Simulation summary

* rhombohedral InGeTe3 (R-3): a calculation of effective masses (r2SCAN on HSE06+D3's structure, without spin-orbit coupling) average hole effective mass 0.48 mₑ, conduction-band density of states effective mass 0.34 mₑ, electron effective mass in the lightest direction 0.27 mₑ, electron effective mass in the heaviest direction 0.39 mₑ, energy of the next band above the CBM at the same k-point, relative to the CBM 1.27 eV, hole DOS mass 1.99 mₑ
* hexagonal vanadium ruthenium arsenide VRuAs (P-62m): r²SCAN site magnetic moment (max.) 1.95 μ_B, μ0M 0.00 T, magnitude of the spin polarisation of the Fermi-level density of states 0.0 %, energy by which FM order is favored over the best competing order -53 meV per magnetic atom
* rhombohedral lead hafnium bromide PbHfBr6 (R-3): r2SCAN+rVV10 orientation-averaged dn/dp 40.56 10⁻³ per GPa, largest stress-optical coefficient 43.69 per TPa, maximum acousto-optic figure of merit M2 for longitudinal waves 81.1 10⁻¹⁵ s³/kg, maximum Brillouin figure of merit n⁷p²/(ρv) 997.4 10⁻⁹ m² s/kg
* trigonal CsHfIO6 (P312): r2SCAN+rVV10 net magnetic moment μ 0.00 μB/atom